DFT results

formula; space group; case; theory; result
InGa2Al3P6; Cm, #8; Zn-for-Ga substitution (site 2 of 2), 1 out of 6; PBEsol; "lattice parameter a 14.51 Å; unit-cell parameter b 3.883 Å; c-axis lattice parameter 9.302 Å; mean dopant–neighbour distance over the 4 closest atoms 2.348 Å; lattice volume change on a per-atom basis -0.289 %"
Mg3ZnO4; Pmm2, #25; +0.75% biaxial strain in the (010) plane (hexagonal {0001}); PBEsol; "lattice parameter a 3.518 Å; unit-cell parameter b 4.208 Å; c-axis lattice parameter 6.070 Å"